First-principles data

When Ni₄YbAs₂ [P4₂/mnm] is calculated with r²SCAN+rVV10, the density of states within about 0.4 eV of the Fermi energy is 1.925 states/eV per atom.
When the (100) AcHO₂ surface [P2₁] (12.7 Å film) is calculated with optB86b-vdW (remark: doubtful: it includes the strain energy of another functional's geometry), the γ_surf is 0.67 J/m^2.
We ran hybrid DFT (HSE06) on the (100) surface of SrIr2Ge2 [I4/mmm] (8.4 Å film) (remark: doubtful: it includes the strain energy of another functional's geometry) and found that its γ_surf is 1.44 J/m^2.
We ran DFT (r2SCAN) on Au substituting for Si in chalcopyrite MgSiAs2 [I-42d] (6.25% Au) (remark: doubtful: the moment doesn't fit the electron count, so bands are partly filled on this k-mesh) and found that its total magnetic moment per cell is 0.500 μB and its largest atomic spin magnetic moment is 0.056 μB.
When a potassium-on-strontium substitution (11-fold site) in Bi₂PtSr₆ [P6̄2m] (1 in 18) is calculated with rMS-RPBEl, the density of states within about 0.4 eV of the Fermi energy is 0.594 states/eV per atom.
We ran DFT (LDA) on WMoSTe3 [Pm] and found that its calculated energy band gap is 0.71 eV.
When Pt₄PdFe₄ [I4/mmm] is calculated with DFT (r2SCAN), the total magnetic moment per atom is 1.66 μB per atom.
We ran DFT (r2SCAN) on the (0001) D019 SnTi₃ surface (9.4 Å film) and found that its γ_surf is 1.68 J/m^2.
When a neutral vacancy on the iodine sublattice (site 1 of 2) in YNa₂KI₆ [R3] (30-atom cell) is calculated with DFT (r2SCAN), the total magnetic moment per cell is 1 μB and the largest atomic spin magnetic moment is 0.294 μB.
We ran DFT (r2SCAN) on a gold-on-tin substitution in NiAs-type CuSn (1 in 16) and found that its lattice parameter a is 4.110 Å, its unit-cell parameter c is 5.027 Å, its mean distance between the dopant and its 6 nearest neighbours is 2.677 Å and its relative change in volume per atom is -1.097 %.
We ran MACE-MPA-0 (machine-learned potential) on a neutral zinc self-interstitial in SnZn₂Se₄ [P4̄2m] (28-atom cell, from the pure elements) (remark: doubtful) and found that its formation enthalpy is -0.73 eV.
When an indium-on-platinum substitution (next to 3 Se and 3 Te) in a sheet of Pt₃Se₄Te₂ (1 in 9) is calculated with MS2, the calculated largest energy gap near the Fermi level is 0.840 eV and the calculated energy separation between the highest filled and lowest empty states is 0.000 eV.